{"compound": "H at an interstitial site in amorphous In-Ga-Zn oxide (In:Ga:Zn = 2:1:1 at. ratio)", "system": "171-atom sample no. 2", "method": "DD-PBE0", "remark": "a learned potential made the glass; not checked against measurements", "(+1/-1) CTL below the CBM (minimum-energy site for each charge, hydridic H only at -1) [eV]": -0.55, "E_CBM − ε(+1/-1), each charge state in its own ground-state site [eV]": -0.07}
{"compound": "Ti/Ti(2 ML)/Ta(110) (single adatom, pseudomorphic film)", "method": "PBEsol", "remark": "the added element's arrangement is assumed", "minimum adatom–Ti distance at the TS of the lowest-barrier hop [Å]": 2.57, "h_TS of the easiest hop (zero at the clean surface's outermost atom) [Å]": 1.87, "Bader charge in the transition state (TS) of the easiest hop [e]": -0.08, "abs(m_s) of the adatom from Hirshfeld partitioning, saddle point of the lowest-barrier hop [Bohr magnetons]": 1.35}
{"compound": "wurtzite aluminium nitride", "space_group": "P6₃mc, No. 186", "system": "W(Al) center", "method": "r2SCAN with HSE06 band edges", "max. stable charge state q [e]": 3, "q_min (lowest stable charge state) [e]": -2}
{"compound": "Al-substituted 3C-SiC (F-43m, 1.56% of the Si sublattice, dopant concentration 7.6×10²⁰ cm⁻³)", "system": "periodic array of neutral dopants, at the undoped r2SCAN lattice, no spin-orbit coupling", "method": "HSE06 on r2SCAN geometries", "remark": "this method missed its lab check", "optical effective mass of the valence-band holes [m_0]": 0.728, "bare plasma energy [eV]": 1.20}
{"compound": "ZrO₂ in the tetragonal P42/nmc structure with Gd replacing 6.25% of the cations, charge-balanced by vacancies on 1.56% of the O sites", "system": "clamped to the polar phase's (111) plane at -3% biaxial strain, in its own lowest orientation, one quasi-random Zr30Gd2O63 cell", "method": "HSE06 on r2SCAN+rVV10 geometries", "remark": "the same calculation in r2SCAN+rVV10 missed its lab check; the tetragonal cell is distorted, and is tetragonal only on average", "energy relative to the antipolar Pbca film [meV per formula unit]": -48.9}
{"compound": "Mo (110), bare", "system": "H2 adsorbed on a full inhibitor layer of acetylacetone (enol) (bound by Hacac → C5H7O2* + ½ H2; 3.3 per nm²), 1.54 nm² cell", "method": "transition-state theory on rev-vdW-DF2//r2SCAN+rVV10", "remark": "r2SCAN+rVV10 missed its lab check on layers' densities and losses", "log10(k_des/s⁻¹) for molecular desorption at 150 °C": 12.2, "log10(k_des/s⁻¹) for molecular desorption at 250 °C": 12.1, "log10(k_des/s⁻¹) for molecular desorption at 350 °C": 12.1, "log10(k_des/s⁻¹) for molecular desorption at 450 °C": 12.0}
{"compound": "single Ru adatom on a pseudomorphic Au overlayer two atomic layers thick on Ru(0001)", "method": "r2SCAN+rVV10", "remark": "the adatom is metastable, as it's lower once it enters or rearranges the surface; the added element's arrangement is assumed", "d_min(adatom–Au) at the lowest-energy adsorption site [Å]": 2.51, "z_ad − z_top(clean) at the lowest-energy site [Å]": 1.84, "Bader charge at the lowest-energy site [e]": 0.51, "unsigned Hirshfeld spin moment of the adatom in its ground-state adsorption site [Bohr magnetons]": 2.60}
{"compound": "(310) TB in monoclinic HfO₂", "method": "HSE06", "remark": "not checked against measurements; a lower structure may exist", "GBE (grain boundary energy) [J/m2]": 1.676}
{"compound": "trimethyl(pyrrolidino)silane adsorbed on bare Cu(111)", "system": "coverage 0.67 per nm², intact", "method": "r2SCAN+rVV10", "remark": "this method missed its lab check", "binding energy to the surface (negative if bound) [eV]": -1.06}
{"compound": "reaction Mo(N(CH3)2)4(NH)* → Mo(HN(CH3)2)(N(CH3)2)3N* on Mo/N-terminated β-Mo2N(001)", "method": "rev-vdW-DF2", "N-H bond length in the transition state (breaking bond) [Å]": 1.23, "N-H separation at the saddle point for the nascent bond [Å]": 1.42, "modulus of the imaginary harmonic frequency of the transition structure on a rigid slab [cm-1]": 1188, "net adsorbate charge at the transition state from Bader analysis [e]": -1.29, "ZPE difference between transition state and initial state [eV]": -0.11}
{"compound": "gas-phase abstraction reaction of InCl₃ with SiCl₃ to give InCl₂ and SiCl₄", "method": "PW6B95-D3(BJ)//ωB97X-D3(BJ)", "ΔH_rxn at 298 K [kJ/mol]": -99.7}
{"compound": "In-Ga-Zn oxide (amorphous, 4:2:3 metal atomic ratio)", "system": "O atom (neighbours Ga at 1.90 Å (which has 3 O), In at 2.07 Å (5 O), In at 2.33 Å (6 O), In at 2.40 Å (5 O); 2.42 Å from the defect) at an O vacancy (charge 0; the missing O was bonded to 2 In and 1 Ga; nearest metals Ga at 1.6 Å, In at 1.8 Å, In at 1.9 Å, In at 3.1 Å and Ga at 3.3 Å)", "method": "HSE06 ΔSCF on r2SCAN geometries", "remark": "not checked against measurements; a learned potential made the glass", "core-electron binding energy shift ΔCEBE of O 1s from the O mean in the defect-free film [eV]": 0.34}
{"compound": "gas-phase reaction LaCp2(iPr) → LaCp2 + iPr", "method": "r2SCAN-D4//PBE0-D3(BJ)", "remark": "not checked against measurements", "BDE_298 [kJ/mol]": 214.6}
{"compound": "the gas-phase reaction Ir(iPr-amd)(C2H4)2 + H2 → IrH(C2H4)2 + HiPr-amd", "system": "iPr-amd: N,N'-diisopropylacetamidinato", "method": "ωB97M(2)//PBE0-D3(BJ)", "remark": "not checked against measurements", "enthalpy of reaction at 298 K [kJ/mol]": 131.2}
{"compound": "amorphous InGaZnO4 of low density (4.75 g/cm³)", "system": "Zn atom (bonded to 4 O; 2.80 Å from the defect) at interstitial H (charge -1; as a hydroxyl; nearest metals In at 2.5 Å, Zn at 2.6 Å, In at 2.8 Å, Zn at 2.8 Å and Zn at 2.8 Å)", "method": "r2SCAN", "remark": "not checked against measurements; a learned potential made the glass; metals trap two of the electrons, and in HSE06 such forms are almost never as stable as charge +1; includes a lasting rearrangement of the glass; without the cell's charged background, about 0.2 eV higher per unit of positive charge; with the core hole its sign may differ", "Zn 1s XPS binding energy shift (initial-state approximation) referenced to the mean of all Zn sites in the defect-free film [eV]": 0.28, "initial-state chemical shift of the Zn 1s XPS binding energy from the same atom's defect-free value [eV]": 0.11}
{"compound": "cubic yttrium(III) oxide", "system": "Ir(Y) center, on the 8a site with 6 O neighbours at a mean 2.28 Å", "method": "DD-RSH-CAM", "remark": "spin-orbit coupling matters here, and is left out; less sure for a partly filled d or f shell; the host's gap may be too wide", "ε(2+/3+) − E_v [eV]": 1.56, "E_c − ε(2+/3+) [eV]": 5.52, "ε(+/2+) − E_v [eV]": 2.47, "E_c − ε(+/2+) [eV]": 4.61, "ε(0/+) − E_v [eV]": 3.44, "E_c − ε(0/+) [eV]": 3.64}